Crystal  Case  Theory  Remark  Result
a-ZnSnO₃  reaction Sn-O + H2O → Sn-OH + H-O of one molecule with one Sn-O bond, at one 2.02 Å bond chosen for a low-lying TS, where the attacked Sn has 5 O neighbors and the leaving O has 1 Zn and 2 Sn, at 117° and 141° to the bond  transition-state theory on r2SCAN+rVV10  not checked against measurements; a learned potential made the glass; other bonds change too; the search is unsure in glasses with a metal; rough, as the saddle's unstable mode wasn't resolved; the energy may include a settling of the glass; no tunnelling or back reaction  log10 of the reaction rate per bond in s⁻¹ at 400 °C, in equilibrium with the gas at 1 bar 1.7; log10 of the reaction rate per bond in s⁻¹ at 900 °C, in equilibrium with the gas at 1 bar 2.9
rutile GeO<sub>2</sub>  Gd at the Ge position, dopant-favourable growth limit, (Δμ_Gd, Δμ_Ge) = (-8.31, -3.25) eV with respect to the elements  r2SCAN with HSE06 band edges  the guest's 4f shell is frozen; not checked against measurements  defect formation energy at the valence band maximum (q = -1) 5.97 eV; formation energy for EF in the middle of the band gap 4.09 eV